Calculated properties

## HfVO4 (P-421m), +2% biaxial strain in the (001) plane
PBEsol results
magnetization M: 0.17 μB/atom

## Mo (Im-3m)
r2SCAN results
average DOS within approximately ±0.2 eV of the Fermi level: 0.560 states/eV per atom
mean Fermi velocity ⟨vF⟩: 8.274 10⁵ m/s
VRH shear modulus G: 122.5 GPa
E_VRH: 319.8 GPa
C11: 488.2 GPa
C12: 165.3 GPa
measured: shear modulus = 125.6 GPa, Young's modulus = 324 GPa (bcc, 298 K), C11 = 465 GPa (bcc, single crystal), C12 = 176 GPa (single crystal, 293 K, ultrasonic)

## Ba2ZrTiO6 (P4/mmm), +3% uniaxial strain along [001], other dimensions held
r2SCAN results
remark: doubtful
directionally averaged hole effective mass (harmonic mean): 1.353 m_0

## D022 TaGa3, -1% biaxial strain in the (001) plane
PBEsol results
lattice constant a: 3.754 Å
c-axis length: 8.701 Å
mass per unit volume: 10.56 g/cm³
mean NN distance: 2.655 Å
distance from gallium to the closest atom in its first coordination shell: 2.655 Å
maximum first-shell Ga–neighbour separation r_max: 2.873 Å
measured: unstrained TaGa3 (D022, I4/mmm): a = 3.796, c = 8.704 Å